When LiSr2Mg2AlN4 [No. 11] is calculated with r²SCAN, the theoretical band gap is 2.6 eV. We ran PBEsol against the same mixture relaxed again on Y3Ni8Ge8 [No. 139] (compare: mixture) and found that its ΔE vs. competing-phase mixture (PBEsol) is 49 meV/atom.